pristine Ru(0001), reaction [C5H6O2]H* + Hf(NMe2)4 → [C5H6O2]Hf(NMe2)3* + HNMe2 (Hf(NMe2)4 = tetrakis(dimethylamido)hafnium) at a full inhibitor layer of acetylacetone (enol) (bound by Hacac → C5H7O2* + ½ H2; 2.5 per nm²), less one molecule per cell,, simulation cell cross-section 1.57 nm² by optB88-vdW//r²SCAN+rVV10 (remark: not checked against measurements) -> reaction energy (from the separated reactants to the adsorbed products) -1.86 eV
amorphous-phase TiO2, reaction Ti-O + H2 → Ti-H + H-O of one molecule with one Ti-O bond, lowest obtained in a survey of bonds of the same type by r²SCAN on r²SCAN+rVV10 geometries (remark: the same calculation in r2SCAN+rVV10 missed its lab check on reaction energies; a learned potential made the glass; the search is unsure in glasses with a metal; reducing the cations instead may be far more favourable; the attacked bond doesn't fully break) -> reaction energy (from the free gas and the empty glass, negative if favourable) 0.60 eV